First-principles data

GGA-PBEsol gives a (001)-oriented surface of SrMg₂Ag (Cmcm) (d_slab = 8.4 Å) a work function of 3.33 eV.